Calculations on a Ga atom (neighbours O at 1.80, 1.83 and 1.90 Å; H at 1.58 Å; nearest metal In at 2.95 Å; 1.58 Å from the defect) at an O vacancy holding one H (charge +1; as H on metal; the missing O was bonded to 2 In and 1 Ga; nearest metals Ga at 1.9 Å, In at 2.1 Å, In at 2.5 Å, Ga at 3.5 Å and In at 3.5 Å) in amorphous InGaZnO4 (cooled at 270 K/ps) with HSE06 ΔSCF on r2SCAN geometries (remark: not checked against measurements; a learned potential made the glass; without the cell's charged background, about 0.2 eV higher per unit of positive charge) yield a core-level Ga 2p binding-energy shift (relative to its element's mean in the defect-free film) of 0.09 eV.